formula	space group	method	E_form [eV atom⁻¹]
LiAlS2 (lithium aluminum disulfide)	P-3m1, No. 164	RPA@r2SCAN	-1.57
LaYGaAl	F-43m, No. 216	OFR2	-0.50
SrMgZn2Ga2	P-3m1, No. 164	HSE	-0.30
HfNbC2	R3m, No. 160	GGA-PBEsol	-0.58